Relaxed structures from a DFT study of NbN (Fm-3m); under a constant hydrostatic tension of 2 GPa, in tension along [111]

They can include metastable forms, forms that only their symmetry keeps from distorting, and reference structures, such as a clean host or a free molecule. Many lattices were held, and may come from another functional.

The crystal (NbN), relaxed in r2SCAN with its tensile strain held at 1% and its other strains free, under a hydrostatic tension of 2 GPa:
{"group": "R-3m", "cell": {"a": 3.113, "c": 7.733}, "sites": [["N", "3b", 0, 0, 0.5], ["Nb", "3a", 0, 0, 0]]}

The crystal (NbN), relaxed in r2SCAN with its tensile strain held at 2.5% and its other strains free, under a hydrostatic tension of 2 GPa:
{"group": "R-3m", "cell": {"a": 3.095, "c": 7.848}, "sites": [["N", "3b", 0, 0, 0.5], ["Nb", "3a", 0, 0, 0]]}

The crystal (NbN), relaxed in r2SCAN with its tensile strain held at 5% and its other strains free, under a hydrostatic tension of 2 GPa:
{"group": "R-3m", "cell": {"a": 3.067, "c": 8.039}, "sites": [["N", "3b", 0, 0, 0.5], ["Nb", "3a", 0, 0, 0]]}

The crystal (NbN), relaxed in r2SCAN with its tensile strain held at 7.5% and its other strains free, under a hydrostatic tension of 2 GPa:
{"group": "R-3m", "cell": {"a": 3.039, "c": 8.231}, "sites": [["N", "3b", 0, 0, 0.5], ["Nb", "3a", 0, 0, 0]]}

The crystal (NbN), relaxed in r2SCAN with its tensile strain held at 10% and its other strains free, under a hydrostatic tension of 2 GPa:
{"group": "R-3m", "cell": {"a": 3.012, "c": 8.422}, "sites": [["N", "3b", 0, 0, 0.5], ["Nb", "3a", 0, 0, 0]]}

The crystal (NbN), relaxed in r2SCAN with its tensile strain held at 12.5% and its other strains free, under a hydrostatic tension of 2 GPa:
{"group": "R-3m", "cell": {"a": 2.982, "c": 8.613}, "sites": [["N", "3b", 0, 0, 0.5], ["Nb", "3a", 0, 0, 0]]}

The crystal (NbN), relaxed in r2SCAN with its tensile strain held at 15% and its other strains free, under a hydrostatic tension of 2 GPa:
{"group": "R-3m", "cell": {"a": 2.959, "c": 8.805}, "sites": [["N", "3b", 0, 0, 0.5], ["Nb", "3a", 0, 0, 0]]}

The crystal (NbN), relaxed in r2SCAN with its tensile strain held at 17.5% and its other strains free, under a hydrostatic tension of 2 GPa:
{"group": "R-3m", "cell": {"a": 2.94, "c": 8.996}, "sites": [["N", "3b", 0, 0, 0.5], ["Nb", "3a", 0, 0, 0]]}

The crystal (NbN), relaxed in r2SCAN with its tensile strain held at 20% and its other strains free, under a hydrostatic tension of 2 GPa:
{"group": "R-3m", "cell": {"a": 2.924, "c": 9.188}, "sites": [["N", "3b", 0, 0, 0.5], ["Nb", "3a", 0, 0, 0]]}

The crystal (NbN), relaxed in r2SCAN with its tensile strain held at 22.5% and its other strains free, under a hydrostatic tension of 2 GPa:
{"group": "R-3m", "cell": {"a": 2.912, "c": 9.379}, "sites": [["N", "3b", 0, 0, 0.5], ["Nb", "3a", 0, 0, 0]]}

The crystal (NbN), relaxed in r2SCAN with its tensile strain held at 25% and its other strains free, under a hydrostatic tension of 2 GPa:
{"group": "R-3m", "cell": {"a": 2.901, "c": 9.57}, "sites": [["N", "3b", 0, 0, 0.5], ["Nb", "3a", 0, 0, 0]]}

The crystal (NbN), relaxed in r2SCAN with its tensile strain held at 27.5% and its other strains free, under a hydrostatic tension of 2 GPa:
{"group": "R-3m", "cell": {"a": 2.893, "c": 9.762}, "sites": [["N", "3b", 0, 0, 0.5], ["Nb", "3a", 0, 0, 0]]}

The crystal (NbN), relaxed in r2SCAN with its tensile strain held at 30% and its other strains free, under a hydrostatic tension of 2 GPa:
{"group": "R-3m", "cell": {"a": 2.884, "c": 9.953}, "sites": [["N", "3b", 0, 0, 0.5], ["Nb", "3a", 0, 0, 0]]}

The crystal (NbN), relaxed in r2SCAN with its tensile strain held at 32.5% and its other strains free, under a hydrostatic tension of 2 GPa:
{"group": "R-3m", "cell": {"a": 2.875, "c": 10.145}, "sites": [["N", "3b", 0, 0, 0.5], ["Nb", "3a", 0, 0, 0]]}

The crystal (NbN), relaxed in r2SCAN with its tensile strain held at 35% and its other strains free, under a hydrostatic tension of 2 GPa:
{"group": "R-3m", "cell": {"a": 2.87, "c": 10.336}, "sites": [["N", "3b", 0, 0, 0.5], ["Nb", "3a", 0, 0, 0]]}

The crystal (NbN), relaxed in r2SCAN with its tensile strain held at 37.5% and its other strains free, under a hydrostatic tension of 2 GPa:
{"group": "R-3m", "cell": {"a": 2.867, "c": 10.528}, "sites": [["N", "3b", 0, 0, 0.5], ["Nb", "3a", 0, 0, 0]]}

The crystal (NbN), relaxed in r2SCAN with its tensile strain held at 40% and its other strains free, under a hydrostatic tension of 2 GPa:
{"group": "R-3m", "cell": {"a": 2.864, "c": 10.719}, "sites": [["N", "3b", 0, 0, 0.5], ["Nb", "3a", 0, 0, 0]]}

The crystal (NbN), relaxed in r2SCAN with its tensile strain held at 42.5% and its other strains free, under a hydrostatic tension of 2 GPa:
{"group": "R-3m", "cell": {"a": 2.862, "c": 10.91}, "sites": [["N", "3b", 0, 0, 0.5], ["Nb", "3a", 0, 0, 0]]}

The crystal (NbN), relaxed in r2SCAN with its tensile strain held at 45% and its other strains free, under a hydrostatic tension of 2 GPa:
{"group": "R-3m", "cell": {"a": 2.859, "c": 11.102}, "sites": [["N", "3b", 0, 0, 0.5], ["Nb", "3a", 0, 0, 0]]}

The crystal (NbN), relaxed in r2SCAN with its tensile strain held at 47.5% and its other strains free, under a hydrostatic tension of 2 GPa:
{"group": "R-3m", "cell": {"a": 2.856, "c": 11.293}, "sites": [["N", "3b", 0, 0, 0.5], ["Nb", "3a", 0, 0, 0]]}

The crystal (NbN), relaxed in r2SCAN with its tensile strain held at 52.5% and its other strains free, under a hydrostatic tension of 2 GPa:
{"group": "R-3m", "cell": {"a": 2.848, "c": 11.676}, "sites": [["N", "3b", 0, 0, 0.5], ["Nb", "3a", 0, 0, 0]]}

The crystal (NbN), relaxed in r2SCAN with its tensile strain held at 55% and its other strains free, under a hydrostatic tension of 2 GPa:
{"group": "R-3m", "cell": {"a": 2.846, "c": 11.867}, "sites": [["N", "3b", 0, 0, 0.5], ["Nb", "3a", 0, 0, 0]]}

The crystal (NbN), relaxed in r2SCAN with its tensile strain held at 57.5% and its other strains free, under a hydrostatic tension of 2 GPa:
{"group": "R-3m", "cell": {"a": 2.843, "c": 12.059}, "sites": [["N", "3b", 0, 0, 0.5], ["Nb", "3a", 0, 0, 0]]}

The crystal (NbN), relaxed in r2SCAN with its tensile strain held at 60% and its other strains free, under a hydrostatic tension of 2 GPa:
{"group": "R-3m", "cell": {"a": 2.84, "c": 12.25}, "sites": [["N", "3b", 0, 0, 0.5], ["Nb", "3a", 0, 0, 0]]}

The crystal (NbN), relaxed in r2SCAN with its tensile strain held at 50% and its other strains free, under a hydrostatic tension of 2 GPa:
{"group": "R-3m", "cell": {"a": 2.852, "c": 11.485}, "sites": [["N", "3b", 0, 0, 0.5], ["Nb", "3a", 0, 0, 0]]}

The crystal (NbN), relaxed in PBEsol with its tensile strain held at 1% and its other strains free, under a hydrostatic tension of 2 GPa:
{"group": "R-3m", "cell": {"a": 3.091, "c": 7.679}, "sites": [["N", "3b", 0, 0, 0.5], ["Nb", "3a", 0, 0, 0]]}

The crystal (NbN), relaxed in PBEsol with its tensile strain held at 2.5% and its other strains free, under a hydrostatic tension of 2 GPa:
{"group": "R-3m", "cell": {"a": 3.074, "c": 7.793}, "sites": [["N", "3b", 0, 0, 0.5], ["Nb", "3a", 0, 0, 0]]}

The crystal (NbN), relaxed in PBEsol with its tensile strain held at 5% and its other strains free, under a hydrostatic tension of 2 GPa:
{"group": "R-3m", "cell": {"a": 3.046, "c": 7.983}, "sites": [["N", "3b", 0, 0, 0.5], ["Nb", "3a", 0, 0, 0]]}

The crystal (NbN), relaxed in PBEsol with its tensile strain held at 7.5% and its other strains free, under a hydrostatic tension of 2 GPa:
{"group": "R-3m", "cell": {"a": 3.019, "c": 8.173}, "sites": [["N", "3b", 0, 0, 0.5], ["Nb", "3a", 0, 0, 0]]}

The crystal (NbN), relaxed in PBEsol with its tensile strain held at 10% and its other strains free, under a hydrostatic tension of 2 GPa:
{"group": "R-3m", "cell": {"a": 2.993, "c": 8.363}, "sites": [["N", "3b", 0, 0, 0.5], ["Nb", "3a", 0, 0, 0]]}

The crystal (NbN), relaxed in PBEsol with its tensile strain held at 12.5% and its other strains free, under a hydrostatic tension of 2 GPa:
{"group": "R-3m", "cell": {"a": 2.963, "c": 8.553}, "sites": [["N", "3b", 0, 0, 0.5], ["Nb", "3a", 0, 0, 0]]}

The crystal (NbN), relaxed in PBEsol with its tensile strain held at 15% and its other strains free, under a hydrostatic tension of 2 GPa:
{"group": "R-3m", "cell": {"a": 2.94, "c": 8.743}, "sites": [["N", "3b", 0, 0, 0.5], ["Nb", "3a", 0, 0, 0]]}

The crystal (NbN), relaxed in PBEsol with its tensile strain held at 11.25% and its other strains free, under a hydrostatic tension of 2 GPa:
{"group": "R-3m", "cell": {"a": 2.977, "c": 8.458}, "sites": [["N", "3b", 0, 0, 0.5], ["Nb", "3a", 0, 0, 0]]}

The crystal (NbN), relaxed in PBEsol with its tensile strain held at 17.5% and its other strains free, under a hydrostatic tension of 2 GPa:
{"group": "R-3m", "cell": {"a": 2.92, "c": 8.933}, "sites": [["N", "3b", 0, 0, 0.5], ["Nb", "3a", 0, 0, 0]]}

The crystal (NbN), relaxed in PBEsol with its tensile strain held at 20% and its other strains free, under a hydrostatic tension of 2 GPa:
{"group": "R-3m", "cell": {"a": 2.904, "c": 9.123}, "sites": [["N", "3b", 0, 0, 0.5], ["Nb", "3a", 0, 0, 0]]}

The crystal (NbN), relaxed in PBEsol with its tensile strain held at 22.5% and its other strains free, under a hydrostatic tension of 2 GPa:
{"group": "R-3m", "cell": {"a": 2.891, "c": 9.313}, "sites": [["N", "3b", 0, 0, 0.5], ["Nb", "3a", 0, 0, 0]]}

The crystal (NbN), relaxed in PBEsol with its tensile strain held at 25% and its other strains free, under a hydrostatic tension of 2 GPa:
{"group": "R-3m", "cell": {"a": 2.879, "c": 9.503}, "sites": [["N", "3b", 0, 0, 0.5], ["Nb", "3a", 0, 0, 0]]}

The crystal (NbN), relaxed in PBEsol with its tensile strain held at 27.5% and its other strains free, under a hydrostatic tension of 2 GPa:
{"group": "R-3m", "cell": {"a": 2.87, "c": 9.693}, "sites": [["N", "3b", 0, 0, 0.5], ["Nb", "3a", 0, 0, 0]]}

The crystal (NbN), relaxed in PBEsol with its tensile strain held at 30% and its other strains free, under a hydrostatic tension of 2 GPa:
{"group": "R-3m", "cell": {"a": 2.86, "c": 9.884}, "sites": [["N", "3b", 0, 0, 0.5], ["Nb", "3a", 0, 0, 0]]}

The crystal (NbN), relaxed in PBEsol with its tensile strain held at 32.5% and its other strains free, under a hydrostatic tension of 2 GPa:
{"group": "R-3m", "cell": {"a": 2.851, "c": 10.074}, "sites": [["N", "3b", 0, 0, 0.5], ["Nb", "3a", 0, 0, 0]]}

The crystal (NbN), relaxed in PBEsol with its tensile strain held at 35% and its other strains free, under a hydrostatic tension of 2 GPa:
{"group": "R-3m", "cell": {"a": 2.846, "c": 10.264}, "sites": [["N", "3b", 0, 0, 0.5], ["Nb", "3a", 0, 0, 0]]}

The crystal (NbN), relaxed in PBEsol with its tensile strain held at 37.5% and its other strains free, under a hydrostatic tension of 2 GPa:
{"group": "R-3m", "cell": {"a": 2.842, "c": 10.454}, "sites": [["N", "3b", 0, 0, 0.5], ["Nb", "3a", 0, 0, 0]]}

The crystal (NbN), relaxed in PBEsol with its tensile strain held at 40% and its other strains free, under a hydrostatic tension of 2 GPa:
{"group": "R-3m", "cell": {"a": 2.839, "c": 10.644}, "sites": [["N", "3b", 0, 0, 0.5], ["Nb", "3a", 0, 0, 0]]}

The crystal (NbN), relaxed in PBEsol with its tensile strain held at 42.5% and its other strains free, under a hydrostatic tension of 2 GPa:
{"group": "R-3m", "cell": {"a": 2.836, "c": 10.834}, "sites": [["N", "3b", 0, 0, 0.5], ["Nb", "3a", 0, 0, 0]]}

The crystal (NbN), relaxed in PBEsol with its tensile strain held at 45% and its other strains free, under a hydrostatic tension of 2 GPa:
{"group": "R-3m", "cell": {"a": 2.834, "c": 11.024}, "sites": [["N", "3b", 0, 0, 0.5], ["Nb", "3a", 0, 0, 0]]}

The crystal (NbN), relaxed in PBEsol with its tensile strain held at 47.5% and its other strains free, under a hydrostatic tension of 2 GPa:
{"group": "R-3m", "cell": {"a": 2.83, "c": 11.214}, "sites": [["N", "3b", 0, 0, 0.5], ["Nb", "3a", 0, 0, 0]]}

The crystal (NbN), relaxed in PBEsol with its tensile strain held at 50% and its other strains free, under a hydrostatic tension of 2 GPa:
{"group": "R-3m", "cell": {"a": 2.826, "c": 11.404}, "sites": [["N", "3b", 0, 0, 0.5], ["Nb", "3a", 0, 0, 0]]}

The crystal (NbN), relaxed in PBEsol with its tensile strain held at 55% and its other strains free, under a hydrostatic tension of 2 GPa:
{"group": "R-3m", "cell": {"a": 2.82, "c": 11.784}, "sites": [["N", "3b", 0, 0, 0.5], ["Nb", "3a", 0, 0, 0]]}

The crystal (NbN), relaxed in PBEsol with its tensile strain held at 57.5% and its other strains free, under a hydrostatic tension of 2 GPa:
{"group": "R-3m", "cell": {"a": 2.817, "c": 11.974}, "sites": [["N", "3b", 0, 0, 0.5], ["Nb", "3a", 0, 0, 0]]}

The crystal (NbN), relaxed in PBEsol with its tensile strain held at 60% and its other strains free, under a hydrostatic tension of 2 GPa:
{"group": "R-3m", "cell": {"a": 2.811, "c": 12.164}, "sites": [["N", "3b", 0, 0, 0.5], ["Nb", "3a", 0, 0, 0]]}

The crystal (NbN), relaxed in PBEsol with its tensile strain held at 52.5% and its other strains free, under a hydrostatic tension of 2 GPa:
{"group": "R-3m", "cell": {"a": 2.823, "c": 11.594}, "sites": [["N", "3b", 0, 0, 0.5], ["Nb", "3a", 0, 0, 0]]}

The crystal (NbN), relaxed in RPBE with its tensile strain held at 1% and its other strains free, under a hydrostatic tension of 2 GPa:
{"group": "R-3m", "cell": {"a": 3.136, "c": 7.788}, "sites": [["N", "3b", 0, 0, 0.5], ["Nb", "3a", 0, 0, 0]]}

The crystal (NbN), relaxed in RPBE with its tensile strain held at 2.5% and its other strains free, under a hydrostatic tension of 2 GPa:
{"group": "R-3m", "cell": {"a": 3.118, "c": 7.904}, "sites": [["N", "3b", 0, 0, 0.5], ["Nb", "3a", 0, 0, 0]]}

The crystal (NbN), relaxed in RPBE with its tensile strain held at 5% and its other strains free, under a hydrostatic tension of 2 GPa:
{"group": "R-3m", "cell": {"a": 3.09, "c": 8.097}, "sites": [["N", "3b", 0, 0, 0.5], ["Nb", "3a", 0, 0, 0]]}

The crystal (NbN), relaxed in RPBE with its tensile strain held at 7.5% and its other strains free, under a hydrostatic tension of 2 GPa:
{"group": "R-3m", "cell": {"a": 3.063, "c": 8.29}, "sites": [["N", "3b", 0, 0, 0.5], ["Nb", "3a", 0, 0, 0]]}

The crystal (NbN), relaxed in RPBE with its tensile strain held at 10% and its other strains free, under a hydrostatic tension of 2 GPa:
{"group": "R-3m", "cell": {"a": 3.036, "c": 8.482}, "sites": [["N", "3b", 0, 0, 0.5], ["Nb", "3a", 0, 0, 0]]}

The crystal (NbN), relaxed in RPBE with its tensile strain held at 12.5% and its other strains free, under a hydrostatic tension of 2 GPa:
{"group": "R-3m", "cell": {"a": 3.007, "c": 8.675}, "sites": [["N", "3b", 0, 0, 0.5], ["Nb", "3a", 0, 0, 0]]}

The crystal (NbN), relaxed in RPBE with its tensile strain held at 15% and its other strains free, under a hydrostatic tension of 2 GPa:
{"group": "R-3m", "cell": {"a": 2.985, "c": 8.868}, "sites": [["N", "3b", 0, 0, 0.5], ["Nb", "3a", 0, 0, 0]]}

The crystal (NbN), relaxed in RPBE with its tensile strain held at 17.5% and its other strains free, under a hydrostatic tension of 2 GPa:
{"group": "R-3m", "cell": {"a": 2.967, "c": 9.061}, "sites": [["N", "3b", 0, 0, 0.5], ["Nb", "3a", 0, 0, 0]]}

The crystal (NbN), relaxed in RPBE with its tensile strain held at 20% and its other strains free, under a hydrostatic tension of 2 GPa:
{"group": "R-3m", "cell": {"a": 2.951, "c": 9.254}, "sites": [["N", "3b", 0, 0, 0.5], ["Nb", "3a", 0, 0, 0]]}

The crystal (NbN), relaxed in RPBE with its tensile strain held at 22.5% and its other strains free, under a hydrostatic tension of 2 GPa:
{"group": "R-3m", "cell": {"a": 2.939, "c": 9.446}, "sites": [["N", "3b", 0, 0, 0.5], ["Nb", "3a", 0, 0, 0]]}

The crystal (NbN), relaxed in RPBE with its tensile strain held at 25% and its other strains free, under a hydrostatic tension of 2 GPa:
{"group": "R-3m", "cell": {"a": 2.928, "c": 9.639}, "sites": [["N", "3b", 0, 0, 0.5], ["Nb", "3a", 0, 0, 0]]}

The crystal (NbN), relaxed in RPBE with its tensile strain held at 27.5% and its other strains free, under a hydrostatic tension of 2 GPa:
{"group": "R-3m", "cell": {"a": 2.92, "c": 9.832}, "sites": [["N", "3b", 0, 0, 0.5], ["Nb", "3a", 0, 0, 0]]}

The crystal (NbN), relaxed in RPBE with its tensile strain held at 30% and its other strains free, under a hydrostatic tension of 2 GPa:
{"group": "R-3m", "cell": {"a": 2.912, "c": 10.025}, "sites": [["N", "3b", 0, 0, 0.5], ["Nb", "3a", 0, 0, 0]]}

The crystal (NbN), relaxed in RPBE with its tensile strain held at 32.5% and its other strains free, under a hydrostatic tension of 2 GPa:
{"group": "R-3m", "cell": {"a": 2.904, "c": 10.217}, "sites": [["N", "3b", 0, 0, 0.5], ["Nb", "3a", 0, 0, 0]]}

The crystal (NbN), relaxed in RPBE with its tensile strain held at 35% and its other strains free, under a hydrostatic tension of 2 GPa:
{"group": "R-3m", "cell": {"a": 2.899, "c": 10.41}, "sites": [["N", "3b", 0, 0, 0.5], ["Nb", "3a", 0, 0, 0]]}

The crystal (NbN), relaxed in RPBE with its tensile strain held at 37.5% and its other strains free, under a hydrostatic tension of 2 GPa:
{"group": "R-3m", "cell": {"a": 2.896, "c": 10.603}, "sites": [["N", "3b", 0, 0, 0.5], ["Nb", "3a", 0, 0, 0]]}

The crystal (NbN), relaxed in RPBE with its tensile strain held at 40% and its other strains free, under a hydrostatic tension of 2 GPa:
{"group": "R-3m", "cell": {"a": 2.894, "c": 10.796}, "sites": [["N", "3b", 0, 0, 0.5], ["Nb", "3a", 0, 0, 0]]}

The crystal (NbN), relaxed in RPBE with its tensile strain held at 42.5% and its other strains free, under a hydrostatic tension of 2 GPa:
{"group": "R-3m", "cell": {"a": 2.892, "c": 10.989}, "sites": [["N", "3b", 0, 0, 0.5], ["Nb", "3a", 0, 0, 0]]}

The crystal (NbN), relaxed in RPBE with its tensile strain held at 45% and its other strains free, under a hydrostatic tension of 2 GPa:
{"group": "R-3m", "cell": {"a": 2.891, "c": 11.181}, "sites": [["N", "3b", 0, 0, 0.5], ["Nb", "3a", 0, 0, 0]]}

The crystal (NbN), relaxed in RPBE with its tensile strain held at 47.5% and its other strains free, under a hydrostatic tension of 2 GPa:
{"group": "R-3m", "cell": {"a": 2.887, "c": 11.374}, "sites": [["N", "3b", 0, 0, 0.5], ["Nb", "3a", 0, 0, 0]]}

The crystal (NbN), relaxed in RPBE with its tensile strain held at 52.5% and its other strains free, under a hydrostatic tension of 2 GPa:
{"group": "R-3m", "cell": {"a": 2.882, "c": 11.76}, "sites": [["N", "3b", 0, 0, 0.5], ["Nb", "3a", 0, 0, 0]]}

The crystal (NbN), relaxed in RPBE with its tensile strain held at 55% and its other strains free, under a hydrostatic tension of 2 GPa:
{"group": "R-3m", "cell": {"a": 2.88, "c": 11.952}, "sites": [["N", "3b", 0, 0, 0.5], ["Nb", "3a", 0, 0, 0]]}

The crystal (NbN), relaxed in RPBE with its tensile strain held at 57.5% and its other strains free, under a hydrostatic tension of 2 GPa:
{"group": "R-3m", "cell": {"a": 2.877, "c": 12.145}, "sites": [["N", "3b", 0, 0, 0.5], ["Nb", "3a", 0, 0, 0]]}

The crystal (NbN), relaxed in RPBE with its tensile strain held at 50% and its other strains free, under a hydrostatic tension of 2 GPa:
{"group": "R-3m", "cell": {"a": 2.884, "c": 11.567}, "sites": [["N", "3b", 0, 0, 0.5], ["Nb", "3a", 0, 0, 0]]}
